r2SCAN+rVV10 run on ZrO2:(Al,H) in the polar Pca2₁ phase, 3.12% cation-site Al and 1.56% anion-site H, fully relaxed, one Zr31AlO63H special quasirandom structure (SQS), single-domain, x_1 along the long axis and x_3 along P, with P referenced to fluorite finished: piezoelectric tensor component e33 at fixed internal coordinates = 0.64 C/m², ionic contribution to the piezoelectric coefficient e33 = -2.46 C/m², C33 (clamped-ion) = 420 GPa